Simulation summary

When an MFM capacitor at 0 V (ferroelectric: Pca21 Hf₀.₅Zr₀.₅O₂ (111), both electrodes: Rh (111)) (6 cation planes thick, ordered alloy, fcc Rh strained to fit the film, abrupt single-domain model, polarization counted from cubic fluorite, polarized from bottom to top, with one O vacancy just under cation plane 6 from the bottom (by its place in the cubic fluorite), on a site that is threefold in the bulk, one per 45 Å², neutral cell, planes counted from the interface that the polarization points away from) is calculated with r2SCAN+rVV10 (remark: not checked against measurements), the avg. cation Bader charge, cation plane no. 1 is 2.59 e, the avg. cation Bader charge, cation plane no. 2 is 2.67 e, the avg. cation Bader charge, cation plane no. 3 is 2.67 e, the avg. cation Bader charge, cation plane no. 4 is 2.67 e, the avg. cation Bader charge, cation plane no. 5 is 2.66 e and the avg. cation Bader charge, cation plane no. 6 is 2.44 e.

We ran r2SCAN+rVV10 on a shorted capacitor of wurtzite AlN (0001) between Mo-ended MoN(0001) electrodes (8 cation planes thick, NiAs-type MoN strained to fit the film, abrupt single-domain model, planes counted from the interface that the polarization points away from) (remark: not checked against measurements) and found that its avg. cation Bader charge, cation plane no. 1 is 2.39 e, its avg. cation Bader charge, cation plane no. 2 is 2.40 e, its avg. cation Bader charge, cation plane no. 3 is 2.40 e, its avg. cation Bader charge, cation plane no. 4 is 2.40 e, its avg. cation Bader charge, cation plane no. 5 is 2.40 e and its avg. cation Bader charge, cation plane no. 6 is 2.40 e.

When a P4mm BaTiO₃(001) ferroelectric capacitor with SrO-terminated SrRuO₃(001) top and bottom electrodes in short circuit (13 cation planes thick, ending in TiO2, cubic perovskite SrRuO3 strained to fit the film, abrupt single-domain model, planes counted from the interface that the polarization points away from) is calculated with r2SCAN+rVV10 (remark: not checked against measurements), the avg. cation Bader charge, cation plane no. 1 is 2.30 e, the avg. cation Bader charge, cation plane no. 2 is 1.56 e, the avg. cation Bader charge, cation plane no. 3 is 2.30 e, the avg. cation Bader charge, cation plane no. 4 is 1.56 e, the avg. cation Bader charge, cation plane no. 5 is 2.30 e and the avg. cation Bader charge, cation plane no. 6 is 1.56 e.

When a short-circuited Pt(001)/PbTiO₃(001)/Pt(001) capacitor with a tetragonal P4mm film (17 cation planes thick, ending in PbO, fcc Pt strained to fit the film, abrupt single-domain model, planes counted from the interface that the polarization points away from) is calculated with r2SCAN+rVV10 (remark: not checked against measurements), the avg. cation Bader charge, cation plane no. 1 is 1.43 e, the avg. cation Bader charge, cation plane no. 2 is 2.29 e, the avg. cation Bader charge, cation plane no. 3 is 1.43 e, the avg. cation Bader charge, cation plane no. 4 is 2.29 e, the avg. cation Bader charge, cation plane no. 5 is 1.43 e and the avg. cation Bader charge, cation plane no. 6 is 2.29 e.

We ran r2SCAN+rVV10 on a P4mm PbTiO₃(001) ferroelectric capacitor with SrO-terminated SrRuO₃(001) top and bottom electrodes in short circuit (17 cation planes thick, ending in TiO2, cubic perovskite SrRuO3 strained to fit the film, abrupt single-domain model, with Sn in place of all the outermost cations at its top interface, polarized away from the top interface, planes counted from the interface that the polarization points away from) (remark: not checked against measurements) and found that its avg. cation Bader charge, cation plane no. 1 is 2.58 e, its avg. cation Bader charge, cation plane no. 2 is 1.40 e, its avg. cation Bader charge, cation plane no. 3 is 2.32 e, its avg. cation Bader charge, cation plane no. 4 is 1.44 e, its avg. cation Bader charge, cation plane no. 5 is 2.32 e and its avg. cation Bader charge, cation plane no. 6 is 1.44 e.

When a shorted capacitor of wurtzite AlN (0001) between Si-ended CoSi2(111) electrodes (8 cation planes thick, fluorite-type CoSi2 strained to fit the film, abrupt single-domain model, planes counted from the interface that the polarization points away from) is calculated with r2SCAN+rVV10 (remark: not checked against measurements; an electrode reconstructed), the avg. cation Bader charge, cation plane no. 1 is 2.40 e, the avg. cation Bader charge, cation plane no. 2 is 2.40 e, the avg. cation Bader charge, cation plane no. 3 is 2.40 e, the avg. cation Bader charge, cation plane no. 4 is 2.40 e, the avg. cation Bader charge, cation plane no. 5 is 2.40 e and the avg. cation Bader charge, cation plane no. 6 is 2.40 e.

When the TiN/Al₀.₆₇Sc₀.₃₃N/TiN stack in short circuit ((0001)-oriented wurtzite film, Ti-terminated (111) electrodes) (thickness 8 cation layers, zigzag-chain ordering of the minority cation, B1-TiN strained to the film's in-plane lattice, single domain, abrupt interfaces, P pointing from the first layer to the last) is calculated with r2SCAN+rVV10 (remark: not checked against measurements; the electrode is strained by up to 5.6%), the avg. cation Bader charge, cation plane no. 1 is 2.15 e, the avg. cation Bader charge, cation plane no. 2 is 2.23 e, the avg. cation Bader charge, cation plane no. 3 is 2.23 e, the avg. cation Bader charge, cation plane no. 4 is 2.23 e, the avg. cation Bader charge, cation plane no. 5 is 2.23 e and the avg. cation Bader charge, cation plane no. 6 is 2.23 e.

When a short-circuited Ru(0001)/Hf₀.₅Zr₀.₅O₂(111)/Ru(0001) capacitor with a polar Pca2_1 film (6 cation planes thick, ordered alloy, hcp Ru strained to fit the film, abrupt single-domain model, polarization counted from cubic fluorite, with 1/2 O removed and 1/2 F added for each outermost cation at its top interface, polarized toward the top interface, planes counted from the interface that the polarization points away from) is calculated with r2SCAN+rVV10 (remark: not checked against measurements), the avg. cation Bader charge, cation plane no. 1 is 2.57 e, the avg. cation Bader charge, cation plane no. 2 is 2.67 e, the avg. cation Bader charge, cation plane no. 3 is 2.67 e, the avg. cation Bader charge, cation plane no. 4 is 2.67 e, the avg. cation Bader charge, cation plane no. 5 is 2.67 e and the avg. cation Bader charge, cation plane no. 6 is 2.45 e.

When a parallel-plate capacitor of wurtzite-type Al₀.₆₇Sc₀.₃₃N(0001) with both Nb(110) plates grounded (8 cation planes thick, ordered alloy with zigzag chains of the rarer cation, bcc Nb strained to fit the film, abrupt single-domain model, planes counted from the interface that the polarization points away from) is calculated with r2SCAN+rVV10 (remark: not checked against measurements; the electrode is strained by up to 5.1%), the avg. cation Bader charge, cation plane no. 1 is 2.17 e, the avg. cation Bader charge, cation plane no. 2 is 2.22 e, the avg. cation Bader charge, cation plane no. 3 is 2.23 e, the avg. cation Bader charge, cation plane no. 4 is 2.22 e, the avg. cation Bader charge, cation plane no. 5 is 2.22 e and the avg. cation Bader charge, cation plane no. 6 is 2.22 e.

We ran r2SCAN+rVV10 on a short-circuited Pd(001)/PbTiO₃(001)/Pd(001) capacitor with a tetragonal P4mm film (17 cation planes thick, ending in PbO, fcc Pd strained to fit the film, abrupt single-domain model, planes counted from the interface that the polarization points away from) (remark: not checked against measurements) and found that its avg. cation Bader charge, cation plane no. 1 is 1.39 e, its avg. cation Bader charge, cation plane no. 2 is 2.29 e, its avg. cation Bader charge, cation plane no. 3 is 1.43 e, its avg. cation Bader charge, cation plane no. 4 is 2.30 e, its avg. cation Bader charge, cation plane no. 5 is 1.43 e and its avg. cation Bader charge, cation plane no. 6 is 2.30 e.

When the TiN/Ga₀.₆₇Sc₀.₃₃N/TiN stack in short circuit ((0001)-oriented wurtzite film, Ti-terminated (111) electrodes) (8 cation planes thick, ordered alloy with zigzag chains of the rarer cation, rock-salt TiN strained to fit the film, single domain, planes counted from the interface that the polarization points away from) is calculated with r2SCAN+rVV10 (remark: not checked against measurements; an interface reacted), the avg. cation Bader charge, cation plane no. 1 is 1.04 e, the avg. cation Bader charge, cation plane no. 2 is 1.66 e, the avg. cation Bader charge, cation plane no. 3 is 1.70 e, the avg. cation Bader charge, cation plane no. 4 is 1.70 e, the avg. cation Bader charge, cation plane no. 5 is 1.70 e and the avg. cation Bader charge, cation plane no. 6 is 1.68 e.

We ran r2SCAN+rVV10 on a short-circuited W(110)/Hf₀.₅Zr₀.₅O₂(001)/W(110) capacitor with a polar Pca2_1 film (8 cation planes thick, ordered alloy, bcc W strained to fit the film, abrupt single-domain model, polarization counted from cubic fluorite, with 1/6 O added for each outermost cation at its top interface, polarized away from the top interface, planes counted from the interface that the polarization points away from) (remark: not checked against measurements) and found that its avg. cation Bader charge, cation plane no. 1 is 2.50 e, its avg. cation Bader charge, cation plane no. 2 is 2.67 e, its avg. cation Bader charge, cation plane no. 3 is 2.67 e, its avg. cation Bader charge, cation plane no. 4 is 2.67 e, its avg. cation Bader charge, cation plane no. 5 is 2.67 e and its avg. cation Bader charge, cation plane no. 6 is 2.67 e.

We ran r2SCAN+rVV10 on a short-circuited capacitor of orthorhombic Pca2_1 Hf₀.₅Zr₀.₅O₂(001) with TaN(001) electrodes (8 cation planes thick, ordered alloy, rock-salt TaN strained to fit the film, abrupt single-domain model, polarization counted from cubic fluorite, planes counted from the interface that the polarization points away from) (remark: not checked against measurements; the electrode is strained by up to 6.9%) and found that its avg. cation Bader charge, cation plane no. 1 is 2.62 e, its avg. cation Bader charge, cation plane no. 2 is 2.66 e, its avg. cation Bader charge, cation plane no. 3 is 2.67 e, its avg. cation Bader charge, cation plane no. 4 is 2.67 e, its avg. cation Bader charge, cation plane no. 5 is 2.67 e and its avg. cation Bader charge, cation plane no. 6 is 2.67 e.

When a short-circuited Ru(0001)/HfO₂(111)/Ru(0001) capacitor with a polar Pca2_1 film (6 cation planes thick, hcp Ru strained to fit the film, abrupt single-domain model, polarization counted from cubic fluorite, planes counted from the interface that the polarization points away from) is calculated with r2SCAN+rVV10 (remark: not checked against measurements), the avg. cation Bader charge, cation plane no. 1 is 2.57 e, the avg. cation Bader charge, cation plane no. 2 is 2.66 e, the avg. cation Bader charge, cation plane no. 3 is 2.66 e, the avg. cation Bader charge, cation plane no. 4 is 2.66 e, the avg. cation Bader charge, cation plane no. 5 is 2.66 e and the avg. cation Bader charge, cation plane no. 6 is 2.51 e.

We ran r2SCAN+rVV10 on the TaN/Zn₀.₆₇Mg₀.₃₃O/TaN stack in short circuit ((0001)-oriented wurtzite film, Ta-terminated (111) electrodes) (8 cation planes thick, ordered alloy with zigzag chains of the rarer cation, rock-salt TaN strained to fit the film, single domain, planes counted from the interface that the polarization points away from) (remark: not checked against measurements; an interface reacted) and found that its avg. cation Bader charge, cation plane no. 1 is 0.98 e, its avg. cation Bader charge, cation plane no. 2 is 1.40 e, its avg. cation Bader charge, cation plane no. 3 is 1.41 e, its avg. cation Bader charge, cation plane no. 4 is 1.41 e, its avg. cation Bader charge, cation plane no. 5 is 1.41 e and its avg. cation Bader charge, cation plane no. 6 is 1.40 e.

We ran r2SCAN+rVV10 on a short-circuited Ru(0001)/wurtzite AlN(0001)/Ru(0001) capacitor (6 cation planes thick, hcp Ru strained to fit the film, abrupt single-domain model, planes counted from the interface that the polarization points away from) (remark: not checked against measurements) and found that its avg. cation Bader charge, cation plane no. 1 is 2.39 e, its avg. cation Bader charge, cation plane no. 2 is 2.40 e, its avg. cation Bader charge, cation plane no. 3 is 2.40 e, its avg. cation Bader charge, cation plane no. 4 is 2.40 e, its avg. cation Bader charge, cation plane no. 5 is 2.40 e and its avg. cation Bader charge, cation plane no. 6 is 2.28 e.

When a short-circuited MoN(0001)/Hf₀.₅Zr₀.₅O₂(111)/MoN(0001) capacitor with a polar Pca2_1 film and N-terminated electrodes (6 cation planes thick, ordered alloy, NiAs-type MoN strained to fit the film, abrupt single-domain model, polarization counted from cubic fluorite, planes counted from the interface that the polarization points away from) is calculated with r2SCAN+rVV10 (remark: not checked against measurements; the electrode is strained by up to 5.4%; an electrode reconstructed), the avg. cation Bader charge, cation plane no. 1 is 2.66 e, the avg. cation Bader charge, cation plane no. 2 is 2.68 e, the avg. cation Bader charge, cation plane no. 3 is 2.68 e, the avg. cation Bader charge, cation plane no. 4 is 2.67 e, the avg. cation Bader charge, cation plane no. 5 is 2.67 e and the avg. cation Bader charge, cation plane no. 6 is 2.64 e.

When a short-circuited MoN(0001)/HfO₂(111)/MoN(0001) capacitor with a polar Pca2_1 film and N-terminated electrodes (6 cation monolayers, NiAs-structured MoN epitaxially strained to the film, atomically sharp interfaces, single domain, P measured from cubic fluorite, layers counted from the interface P points away from) is calculated with r2SCAN+rVV10 (remark: not checked against measurements; the electrode is strained by up to 5.9%; an electrode reconstructed), the avg. cation Bader charge, cation plane no. 1 is 2.65 e, the avg. cation Bader charge, cation plane no. 2 is 2.66 e, the avg. cation Bader charge, cation plane no. 3 is 2.66 e, the avg. cation Bader charge, cation plane no. 4 is 2.66 e, the avg. cation Bader charge, cation plane no. 5 is 2.66 e and the avg. cation Bader charge, cation plane no. 6 is 2.63 e.

When a shorted capacitor of wurtzite AlN (0001) between C-ended TaC(111) electrodes (8 cation planes thick, rock-salt TaC strained to fit the film, abrupt single-domain model, planes counted from the interface that the polarization points away from) is calculated with r2SCAN+rVV10 (remark: not checked against measurements), the avg. cation Bader charge, cation plane no. 1 is 2.40 e, the avg. cation Bader charge, cation plane no. 2 is 2.39 e, the avg. cation Bader charge, cation plane no. 3 is 2.40 e, the avg. cation Bader charge, cation plane no. 4 is 2.40 e, the avg. cation Bader charge, cation plane no. 5 is 2.40 e and the avg. cation Bader charge, cation plane no. 6 is 2.40 e.

We ran r2SCAN+rVV10 on the CoSi₂/Al₀.₆₇Sc₀.₃₃N/CoSi₂ stack in short circuit ((0001)-oriented wurtzite film, Si-terminated (111) electrodes) (8 cation planes thick, ordered alloy with zigzag chains of the rarer cation, fluorite-type CoSi2 strained to fit the film, abrupt single-domain model, polarized from bottom to top, with one N moved from the film's outermost layer into the electrode at the top interface, one per 83 Å², neutral cell, planes counted from the interface that the polarization points away from) (remark: not checked against measurements; an electrode reconstructed) and found that its avg. cation Bader charge, cation plane no. 1 is 2.21 e, its avg. cation Bader charge, cation plane no. 2 is 2.23 e, its avg. cation Bader charge, cation plane no. 3 is 2.23 e, its avg. cation Bader charge, cation plane no. 4 is 2.23 e, its avg. cation Bader charge, cation plane no. 5 is 2.23 e and its avg. cation Bader charge, cation plane no. 6 is 2.23 e.

We ran r2SCAN+rVV10 on a short-circuited Al(111)/ZrO₂(001)/Al(111) capacitor with a polar Pca2_1 film (8 cation planes thick, fcc Al strained to fit the film, abrupt single-domain model, polarization counted from cubic fluorite, planes counted from the interface that the polarization points away from) (remark: not checked against measurements; the electrode is strained by up to 6.5%) and found that its avg. cation Bader charge, cation plane no. 1 is 2.61 e, its avg. cation Bader charge, cation plane no. 2 is 2.68 e, its avg. cation Bader charge, cation plane no. 3 is 2.68 e, its avg. cation Bader charge, cation plane no. 4 is 2.68 e, its avg. cation Bader charge, cation plane no. 5 is 2.68 e and its avg. cation Bader charge, cation plane no. 6 is 2.68 e.

We ran r2SCAN+rVV10 on an MFM capacitor at 0 V (ferroelectric: Pca21 Hf₀.₅Zr₀.₅O₂ (111), both electrodes: Ir (111)) (single-domain ordered-alloy slab with 6 cation planes, face-centered cubic iridium strained to match it, abrupt contacts, P = 0 for cubic fluorite, planes indexed in the direction of P) (remark: not checked against measurements) and found that its avg. cation Bader charge, cation plane no. 1 is 2.60 e, its avg. cation Bader charge, cation plane no. 2 is 2.67 e, its avg. cation Bader charge, cation plane no. 3 is 2.67 e, its avg. cation Bader charge, cation plane no. 4 is 2.67 e, its avg. cation Bader charge, cation plane no. 5 is 2.67 e and its avg. cation Bader charge, cation plane no. 6 is 2.55 e.

When the TiC/GaN/TiC stack in short circuit ((0001)-oriented wurtzite film, C-terminated (111) electrodes) (8 cation planes thick, rock-salt TiC strained to fit the film, single domain, planes counted from the interface that the polarization points away from) is calculated with r2SCAN+rVV10 (remark: not checked against measurements; an interface reacted), the avg. cation Bader charge, cation plane no. 1 is 1.24 e, the avg. cation Bader charge, cation plane no. 2 is 1.61 e, the avg. cation Bader charge, cation plane no. 3 is 1.62 e, the avg. cation Bader charge, cation plane no. 4 is 1.62 e, the avg. cation Bader charge, cation plane no. 5 is 1.62 e and the avg. cation Bader charge, cation plane no. 6 is 1.62 e.

We ran r2SCAN+rVV10 on a parallel-plate capacitor of wurtzite-type Al₀.₆₇Sc₀.₃₃N(0001) with both Pt(111) plates grounded (8 cation planes thick, ordered alloy with zigzag chains of the rarer cation, fcc Pt strained to fit the film, abrupt single-domain model, with 2/3 N added for each outermost cation at its top interface, polarized toward the top interface, planes counted from the interface that the polarization points away from) (remark: not checked against measurements) and found that its avg. cation Bader charge, cation plane no. 1 is 2.23 e, its avg. cation Bader charge, cation plane no. 2 is 2.23 e, its avg. cation Bader charge, cation plane no. 3 is 2.22 e, its avg. cation Bader charge, cation plane no. 4 is 2.23 e, its avg. cation Bader charge, cation plane no. 5 is 2.23 e and its avg. cation Bader charge, cation plane no. 6 is 2.23 e.

When a shorted capacitor of wurtzite AlN (0001) between CoAl(110) electrodes (8 cation planes thick, CsCl-type CoAl strained to fit the film, abrupt single-domain model, planes counted from the interface that the polarization points away from) is calculated with r2SCAN+rVV10 (remark: not checked against measurements), the avg. cation Bader charge, cation plane no. 1 is 2.39 e, the avg. cation Bader charge, cation plane no. 2 is 2.40 e, the avg. cation Bader charge, cation plane no. 3 is 2.40 e, the avg. cation Bader charge, cation plane no. 4 is 2.40 e, the avg. cation Bader charge, cation plane no. 5 is 2.40 e and the avg. cation Bader charge, cation plane no. 6 is 2.40 e.

We ran r2SCAN+rVV10 on a short-circuited Cr(001)/BaTiO₃(001)/Cr(001) capacitor with a tetragonal P4mm film (17 cation planes thick, ending in TiO2, bcc Cr strained to fit the film, abrupt single-domain model, planes counted from the interface that the polarization points away from) (remark: not checked against measurements) and found that its avg. cation Bader charge, cation plane no. 1 is 2.01 e, its avg. cation Bader charge, cation plane no. 2 is 1.57 e, its avg. cation Bader charge, cation plane no. 3 is 2.29 e, its avg. cation Bader charge, cation plane no. 4 is 1.56 e, its avg. cation Bader charge, cation plane no. 5 is 2.30 e and its avg. cation Bader charge, cation plane no. 6 is 1.56 e.

We ran r2SCAN+rVV10 on a parallel-plate capacitor of wurtzite-type GaN(0001) with both Ni(111) plates grounded (thickness 8 cation planes, fcc-Ni strained in plane to the ferroelectric, atomically sharp interfaces, monodomain, plane index increasing along P) (remark: not checked against measurements) and found that its avg. cation Bader charge, cation plane no. 1 is 1.59 e, its avg. cation Bader charge, cation plane no. 2 is 1.62 e, its avg. cation Bader charge, cation plane no. 3 is 1.62 e, its avg. cation Bader charge, cation plane no. 4 is 1.62 e, its avg. cation Bader charge, cation plane no. 5 is 1.62 e and its avg. cation Bader charge, cation plane no. 6 is 1.62 e.

We ran r2SCAN+rVV10 on a short-circuited Pt(001)/PbZr₀.₅Ti₀.₅O₃(001)/Pt(001) capacitor with a tetragonal P4mm film (17 cation planes thick, ending in PbO, ordered alloy, fcc Pt strained to fit the film, abrupt single-domain model, planes counted from the interface that the polarization points away from) (remark: not checked against measurements) and found that its avg. cation Bader charge, cation plane no. 1 is 1.39 e, its avg. cation Bader charge, cation plane no. 2 is 2.45 e, its avg. cation Bader charge, cation plane no. 3 is 1.40 e, its avg. cation Bader charge, cation plane no. 4 is 2.46 e, its avg. cation Bader charge, cation plane no. 5 is 1.40 e and its avg. cation Bader charge, cation plane no. 6 is 2.46 e.

When a (0001) slab of Al₀.₆₇Sc₀.₃₃N in the wurtzite structure between the NbO₂ faces of shorted SrNbO₃(001) electrodes (8 cation planes thick, ordered alloy with zigzag chains of the rarer cation, cubic perovskite SrNbO3 strained to fit the film, abrupt single-domain model, polarity named as it started, planes counted from the interface that the polarization points away from) is calculated with r2SCAN+rVV10 (remark: not checked against measurements; the film didn't stay uniform, so its phase and any polarization are only the starting ones), the avg. cation Bader charge, cation plane no. 1 is 2.22 e, the avg. cation Bader charge, cation plane no. 2 is 2.23 e, the avg. cation Bader charge, cation plane no. 3 is 2.22 e, the avg. cation Bader charge, cation plane no. 4 is 2.23 e, the avg. cation Bader charge, cation plane no. 5 is 2.23 e and the avg. cation Bader charge, cation plane no. 6 is 2.22 e.

When a shorted capacitor of tetragonal (P4mm) BaTiO3 (001) between VO2-ended SrVO3(001) electrodes (17 cation planes thick, ending in BaO, cubic perovskite SrVO3 strained to fit the film, abrupt single-domain model, planes counted from the interface that the polarization points away from) is calculated with r2SCAN+rVV10 (remark: not checked against measurements), the avg. cation Bader charge, cation plane no. 1 is 1.57 e, the avg. cation Bader charge, cation plane no. 2 is 2.29 e, the avg. cation Bader charge, cation plane no. 3 is 1.56 e, the avg. cation Bader charge, cation plane no. 4 is 2.30 e, the avg. cation Bader charge, cation plane no. 5 is 1.56 e and the avg. cation Bader charge, cation plane no. 6 is 2.30 e.

When a shorted capacitor of wurtzite GaN (0001) between RhAl(110) electrodes (8 cation planes thick, CsCl-type RhAl strained to fit the film, abrupt single-domain model, planes counted from the interface that the polarization points away from) is calculated with r2SCAN+rVV10 (remark: not checked against measurements; the electrode is strained by up to 7.4%), the avg. cation Bader charge, cation plane no. 1 is 1.59 e, the avg. cation Bader charge, cation plane no. 2 is 1.62 e, the avg. cation Bader charge, cation plane no. 3 is 1.62 e, the avg. cation Bader charge, cation plane no. 4 is 1.62 e, the avg. cation Bader charge, cation plane no. 5 is 1.62 e and the avg. cation Bader charge, cation plane no. 6 is 1.62 e.

We ran r2SCAN+rVV10 on a short-circuited Ir(001)/PbTiO₃(001)/Ir(001) capacitor with a tetragonal P4mm film (17 cation planes thick, ending in TiO2, fcc Ir strained to fit the film, abrupt single-domain model, planes counted from the interface that the polarization points away from) (remark: not checked against measurements) and found that its avg. cation Bader charge, cation plane no. 1 is 2.20 e, its avg. cation Bader charge, cation plane no. 2 is 1.44 e, its avg. cation Bader charge, cation plane no. 3 is 2.30 e, its avg. cation Bader charge, cation plane no. 4 is 1.43 e, its avg. cation Bader charge, cation plane no. 5 is 2.30 e and its avg. cation Bader charge, cation plane no. 6 is 1.43 e.